Computed values

With HSE06 on r2SCAN geometries, we obtain for cubic diamond (Fd-3m) with 3.12% substitution of C by Te (dopant density 5.5×10²¹ cm⁻³) (neutral dopants in a periodic supercell, lattice constants fixed at the undoped r2SCAN values, 3m site symmetry, without SOC) (remark: not checked against measurements; another form is close in energy, and other methods may prefer it) a calculated average energy of the dopant-induced band in the gap above E$_v$ of 4.04 eV, a calculated offset from the valence band maximum to the bottom of the in-gap dopant band of 3.25 eV, a calculated energy above the VBM of the top of the impurity band in the bandgap of 4.24 eV, an occupancy of the in-gap impurity band of 100 %, a dopant (Te) contribution to the in-gap defect band of 37 % and a contribution of the atoms neighboring Te to the in-gap impurity band of 33 %.